optB86b-vdW on r2SCAN geometries predicts that Fe dissolved in ZrC (Fm-3m) (rich limits from the elemental reference phases or the onset of spontaneous vacancy formation, neglecting secondary compound phases) (remark: the same calculation in r2SCAN missed its lab check) has an equilibrium Ea for C-vacancy-assisted diffusion from the ground-state site, Zr-rich of 1.82 eV and a C-rich equilibrium activation enthalpy of diffusion via V_C, with its most stable site as the zero of energy of 5.32 eV.